## RbCaH2F [P4/mmm], point defect Mg_Ca, on 1 of 6 sublattice sites
MACE-MPA-0 (machine-learned potential) results
substitution energy: 1.03 eV

## Ni5ZnAl2 [Cmmm], neutral Ni vacancy (site 3 of 3), 32-atom cell
HSE06 results
density of states within about 0.4 eV of the Fermi level: 0.232 states/eV per atom

## Y2Ru3CoSi4 [P-4m2], neutral Y interstitial, 30-atom cell
r²SCAN results
density of states within about 0.4 eV of the Fermi level: 0.419 states/eV per atom

## Ba3Zn2Ge4 [C2/m], (110) surface, 8.2 Å film
PBEsol results
density of states within about 0.2 eV of the Fermi level: 0.586 states/eV per atom

## Y5Bi4Se [I4/m]
HISS results
calculated band gap: 0.00 eV

## FePt3Ni4 (010) [Immm], film thickness 3.7 Å
PBEsol results
net magnetic moment: 0.93 μB/atom

## KCuS [P63/mmc], neutral point defect Vac_S, supercell size: 24 atoms
r²SCAN results
mean outward shift of the defect site's first shell of neighbours: -1.028 Å
largest shift of a host atom: 1.150 Å

## LiMnPO5 [P-1], point defect Ge_P, on 1 of 4 sublattice sites
HSE06 results
lattice constant a: 5.131 Å
lattice constant b: 5.236 Å
lattice constant c: 6.937 Å
mean distance from the doped site to its 4 nearest neighbours: 1.740 Å
change in volume per atom: 2.955 %

## NaGeP [P3m1], neutral Ge vacancy, 72-atom cell, from the pure elements
r²SCAN results
formation energy: 2.66 eV

## CaYNi2As2 [P-3m1], neutral point defect Vac_As, supercell size: 24 atoms
r²SCAN results
mean outward shift of the defect site's first shell of neighbours: -0.009 Å
largest shift of a host atom: 0.053 Å

## Ag2PdF4, (010) film, about 9 Å thick (on the ordered crystal's own axes), with Br for the outermost F
HSEsol results
calculated smallest direct gap: 2.659 eV

## BaRh2GeP [I4mm]
PBEsol results
elastic constant C33: 95.14 GPa
elastic constant C44: 39.41 GPa
Poisson's ratio (Hill average): 0.259
longitudinal speed of sound in a polycrystal: 4.518 km/s
transverse speed of sound in a polycrystal: 2.575 km/s
elastic Debye temperature: 313.3 K

## NbVI6 [P-31m], neutral point defect Cu_i, supercell size: 24 atoms
r²SCAN+D3(BJ) results
remark: doubtful: the run may have ended in a false, metastable or unconverged electronic or spin state
net spin moment of the cell: 6.99 μB

## Zn2HgSe3 [P1]
PBEsol0 results
remark: doubtful: it includes the strain energy of another functional's geometry
energy of mixing from HgSe and ZnSe in the P3221 structure: 33.40 meV/atom

## Mn9Si2Ge [P-3m1]
PBEsol results
bulk modulus: 232 GPa

## CaMg5As4 [P-3m1], (11-20) surface, 8.6 Å film
r²SCAN+D4 results
ionization energy: 4.50 eV

## FeCoNi3Pt3 [C2/m]
rVV10 results
net magnetic moment: 1.00 μB/atom

## KNa2P (100) [Pmmn], film thickness 9.8 Å
HSE06 results
electron affinity: 2.61 eV

## Nb3W2Mo4 [P-3m1], (10-10) surface, 15.5 Å film
r²SCAN+SOC results
work function: 3.92 eV

## MgYAg6 [C2/m], point defect Ta_Y, on 1 of 4 sublattice sites
r²SCAN results
density of states within about 0.4 eV of the Fermi level: 0.343 states/eV per atom

## Ca4SbTe2Br [Cccm]
PET-MAD-S 1.6+D3(BJ) (machine-learned potential) results
shear modulus (Hill average): 26.32 GPa
Young's modulus (Hill average): 63.70 GPa
highest zone-centre vibration of the computed cell: 235.6 cm⁻¹
Poisson's ratio (Hill average): 0.210
longitudinal speed of sound in a polycrystal: 4.173 km/s
transverse speed of sound in a polycrystal: 2.528 km/s

## ZrZnInAl [Pmmm]
PBEsol results
density of states within about 0.4 eV of the Fermi level: 0.279 states/eV per atom

## PdAgF4 (001) [P21/c], film thickness 11.2 Å
SevenNet-l3i5 (machine-learned potential) results
surface energy: 0.20 J/m2

## Sc2SbO2 [I4/mmm], point defect Ge_Sb, on 1 of 5 sublattice sites
r²SCAN results
density of states within about 0.4 eV of the Fermi level: 0.162 states/eV per atom

## La8CoCu2 [C2/m], point defect Ni_Cu, on 1 of 6 sublattice sites
r²SCAN results
density of states within about 0.4 eV of the Fermi level: 1.097 states/eV per atom

## Pd2Au4In5Sn3 [P1]
PET-OMAD-S (machine-learned potential) results
elastic Debye temperature: 140.2 K

## Rb2NiBr4Cl2 [I4/mmm], neutral Rb vacancy, 36-atom cell, from the pure elements
r²SCAN results
remark: doubtful: a missing or small moment may come from starting with too little spin, or none
formation energy: 5.21 eV

## Sr2IrPt3Ga4 [C222], point defect Sn_Ga (site 3 of 3), on 1 of 12 sublattice sites
HISS results
density of states within about 0.4 eV of the Fermi level: 0.350 states/eV per atom

## CaLa4Ag5 [P4/mmm], neutral Ca-on-La antisite (site 1 of 2), 40-atom cell
HSE06 results
density of states within about 0.4 eV of the Fermi level: 0.687 states/eV per atom

## Ti3VAl2N2 (11-20) [P3m1], film thickness 7.3 Å
PET-MAD-S 1.6 (machine-learned potential) results
surface energy: 2.42 J/m2

## Ba6FeCoC8 [P-1]
r²SCAN results
remark: doubtful: it includes the strain energy of another functional's geometry
energy of mixing from Ba3CoC4 and Ba3FeC4 in the C2/m structure: 0.175 meV/atom

## Pd5Au2Ag [Pbam], neutral Au vacancy, 32-atom cell, from the pure elements
PBEsol results
formation energy: 1.81 eV